Calculated properties

At the r²SCAN+rVV10 level, a C atom (bonded to 3 H and C; one of 2 alike) of intact adsorbed Mg(EtCp)2 on hydroxylated α-Al₂O₃(0001) (15.3 bridging OH/nm²) (surface coverage 0.73 nm⁻²) (remark: partly dissociated, with a bond stretched by over 18%) shows a d_min(C–H) of 1.09 Å, a max. C-H bond distance of 1.10 Å, a d(C–C) of 1.53 Å and a z − z(top heavy atom of the adsorbate-free surface) of 3.4 Å. According to r²SCAN+rVV10, a C atom (in C2H4; bonded to 2 H and C, and to Cu of the surface; one of 2 alike) of the adsorbed product of the step Et* → CH2=CH2* + H* (earlier: Et is adsorbed alone) on clean (111) surface of copper (surface coverage 1.14 nm⁻²) (remark: the product may have lower forms) has a d_min(C–H) of 1.08 Å, a max. C-H bond distance of 1.09 Å, a d(C–C) of 1.38 Å, a C(adsorbate)-Cu(surface) bond distance of 2.19 Å and a z − z(top heavy atom of the adsorbate-free surface) of 2.3 Å. According to r²SCAN+rVV10, a C atom (bonded to 3 H and C; one of 9 alike) of intact adsorbed Ga(tBu)3 on α-cristobalite SiO2(101) with 4.9 single silanols per nm² (coverage 0.61 per nm²) has a d_min(C–H) of 1.09 Å, a max. C-H bond distance of 1.10 Å, a d(C–C) of 1.53 Å and a z − z(top heavy atom of the adsorbate-free surface) of 2.8 Å.